Simulation summary

crystal & space group & functional & result \\
\hline
ScIn$_3$Se$_6$ & P-31m, No. 162 & r2SCAN+rVV10 & density 5.10 g/cm³; energy above competing phases 27 meV/atom; cohesive energy 3.81 eV/atom \\
Pb$_5$Se$_4$Cl$_2$ & C2/m, No. 12 & r2SCAN+rVV10 & shear modulus 14 GPa; Young's modulus 35 GPa \\
RhIn$_2$ & Fm-3m, No. 225 & r²SCAN & bulk modulus 107 GPa \\
Ni$_3$(PO$_4$)$_2$ & P2$_1$/c, No. 14 & r2SCAN+U & net magnetic moment 0.00 μB/atom \\